Within SevenNet-l3i5 (machine-learned potential), RhCuTe4 [P2/m] (-1.6% uniaxial strain along [100]) is found to have an energy relative to the unstrained cell of 0.806 meV/atom and a uniaxial stress, positive in tension of -0.633 GPa.